compound; symmetry; system; functional; result
BaMg2Ge2; I4/mmm; in the BaMg2Au2 lattice; HSE03+SOC; density of states N(E) averaged over approximately E_F ± 0.2 eV 0.495 states/eV per atom
ZrNb3N4; I4/mmm; -; DFT (r2SCAN); "volumetric mass density 8.005 g/cm3; mean nearest-neighbour (NN) spacing 2.220 angstrom; lattice parameter a 4.456 angstrom; c-axis lattice parameter 8.899 angstrom; avg. NN distance at the Nb site (6 neighbors) 2.225 angstrom"